Computed values

[r2SCAN] ZrW2TiSi4 in Pmm2, at 4 GPa: maximum distance from Si to its first-shell neighbors = 3.178 Å, relative volume variation = -2.415 %
[r2SCAN] MgLa₂SiO₆ in #123: effective mass of electrons = 0.57 mₑ
[PBE] Ti2TaNi6Pt3 in Pmm2: D(E) averaged from about 0.4 eV below to about 0.4 eV above EF = 0.565 states/eV per atom
[PBEsol] WMoSeTe3 in P3m1, at 1 GPa: theoretical smallest valence-to-conduction band gap at the same k-point = 0.755 eV
[r2SCAN] PbSi₄C₃Ge₂ in #160, at 2 gigapascals: theoretical VBM–CBM gap = 0.0 eV
[PBEsol] Ti2AlCu in P4/mmm: volume = 15 A^3/atom
[PBEsol] LaCu2AlO4 in C2/m, at 5 GPa: maximum distance from Al to its first-shell neighbors = 2.017 Å, relative volume variation = -3.963 %
[LDA] In₂Al₄N₅Sb in #156, +2% isotropic strain within the (0001) plane: volume = 14 A^3/atom
[PBEsol] TaNb₂N₃ in #187: volume = 11 A^3/atom
[PBE] FePtNi₂ in #216 (remark: doubtful): theoretical VBM–CBM gap = 0.0 eV
[MACE-MPA-0 (machine-learned potential)] TiWRu₂ in #51: volume = 15 A^3/atom
[PBE0@PBE] AlBN₂ in #160: theoretical smallest valence-to-conduction band gap at the same k-point = 6.021 eV
[PET-OMat-S (machine-learned potential)] Hf₂TiCN₂ in #44 (remark: without LO-TO splitting): highest Γ-point phonon frequency = 628 cm-1
[SCAN] CoAuSe₄ in #14: theoretical VBM–CBM gap = 0.0 eV
[PBE] AlGa5Se6, sheet, +1.5% biaxial strain in its plane (remark: doubtful): ionization energy = 5.7 eV
[r2SCAN] TaMo3N4 in P2/m, +0.75% uniaxial strain along [001]: maximum distance from Ta to its first-shell neighbors = 2.199 Å, mean strain normal to the load axis = -0.195 %
[PET-OMAD-S+D3(BJ) (machine-learned potential)] YSc₃InN₅ in #8, +2% biaxial (010) strain at constant perpendicular cell length: E(ε) − E(0) = 12.95 meV atom⁻¹, mean biaxial stress (tension positive) = 8.521 GPa
[PET-MAD-S 1.6 (machine-learned potential)] HfZrN₂ in #99: bulk elastic modulus = 218 GPa
[r2SCAN+SOC] HgIn in #166, +2.4% isotropic strain within the (0001) plane: D(E) averaged from about 0.2 eV below to about 0.2 eV above EF = 0.442 states/eV per atom, avg. Fermi velocity vF = 12.72 10⁵ m/s, mean biaxial stress (tension positive) = 0.185 GPa
[SCAN] HZO in #125: theoretical VBM–CBM gap = 4.3 eV
[PBE] Al₂AsSb in #160, +1.6% biaxial (0001) strain at constant perpendicular cell length (remark: without LO-TO splitting): highest Γ-point phonon frequency = 336 cm-1
[PBE] GeSi2N4 in Pm, -3% uniaxial strain along [001]: volume = 11 A^3/atom
[PBEsol] Sr₂PH in #156: a = 4.402 Å, c lattice constant = 6.843 Å, crystallographic density Dx = 2.996 g/cm^3, mean nearest-neighbour distance = 2.690 Å
[PET-OMat-S (machine-learned potential)] CuPt-ordered Ga₂AsSb in #160, lattice parameters set to Al₂AsSb values: min. optical phonon freq. at Γ (imag. as negative) = 49.15 cm-1
[B3PW91] 2H-WSe2 in P63/mmc, +4.5% shear strain between [1-100] and [0001]: theoretical VBM–CBM gap = 1.8 eV; vs lab value: WSe2 (P63/mmc): band gap = 1.2 eV (n-type)
[LDA] magnesium tin nitride in #156 (remark: doubtful): min. optical phonon freq. at Γ (imag. as negative) = 135.2 cm-1
[PBE+D3(BJ)] TiPt₂SeTe₅ in #156: theoretical VBM–CBM gap = 0.0 eV
[PBEsol] 3R-copper aluminum oxide, +1.6% isotropic strain within the (0001) plane: effective mass of electrons = 0.68 mₑ
[PBE] W₄S₅Se₃ in #8, Cm-ordered, unlike-pair fraction 40%: theoretical smallest valence-to-conduction band gap at the same k-point = 1.372 eV
[PBE] TiTaCo₂ in #123: min. optical phonon freq. at Γ (imag. as negative) = 114.3 cm-1
[PBEsol] WMo₂Si₆ in #21, -4.5% uniaxial strain parallel to [010]: maximum distance from Mo to its first-shell neighbors = 2.645 Å, mean strain normal to the load axis = 0.868 %
[PET-OMat-S+D3(BJ) (machine-learned potential)] HfSSe in P-3m1 (remark: without LO-TO splitting): highest Γ-point phonon frequency = 321 cm-1